formula, symmetry, method, remark, result, measured
TaOCl2, C2/m, r2SCAN, without LO-TO splitting, highest zone-center phonon 443 cm⁻¹, -
tetragonal lead tin fluoride, -, HSE06, -, calculated least direct gap 4.38 eV, "PbSnF4 (fluorite, Fm-3m): band gap = 3.5 eV (quenched to room temperature)"